DFT results

| crystal | space group | functional | remark | ⟨d⟩ from the Al site to its 6 NNs [Å] |
|---|---|---|---|---|
| AlTaO$_{4}$ | P2/c | r2SCAN | - | 1.914 |
| TaAlF$_{6}$ | Fm$\bar{3}$m | HSE06 | doubtful | 2.675 |
| AlVO$_{4}$ | P2/c | PBEsol | - | 1.911 |
| AlNbO$_{4}$ | P2/c | r2SCAN | - | 1.913 |
| Ag$_{5}$AlF$_{8}$ | C2/m | PBEsol | - | 1.823 |
| In$_{3}$Al$_{2}$Bi$_{2}$ | C2/m | PBEsol | - | 2.885 |